Simulation summary

gaseous SiCpH3, name: (cyclopentadienyl)silane; ωB97X-D3(BJ); largest H-Si-H angle 110 degrees